DFT results

Within HISS, the N-Li pair (N<sub>O</sub>–Li<sub>Zn</sub>) in InGaZnO<sub>4</sub> [P2/m, No. 10] (ordered cations, at the O site with nearest neighbours 2 Ga + 2 Zn (d<sub>avg</sub> = 2.03 Å), spin moment 1 μB in the -1 charge state and 0 μB in the -2 charge state) (remark: the pair isn't bound at some charges) is found to have a mass-weighted atomic displacement between the relaxed -1 and -2 charge states of 6.02 amu^½ Å and a ΔR<sub>max</sub> between charge states -1 and -2 of 0.49 Å.
Within HSE, a near-interface H interstitial at coherently strained Al<sub>0.25</sub>Ga<sub>0.75</sub>As on GaAs(001) (depth 7.0 Å in GaAs from interface 2, 1 As + 1 Ga neighbours for q = +1, 1 Ga for q = -1) (remark: one site in one model; its depth differs with its charge; this method missed its lab check; includes rebonding) is found to have a ΔQ between the relaxed geometries of charge states +1 and -1 of 10.7 amu^½ Å.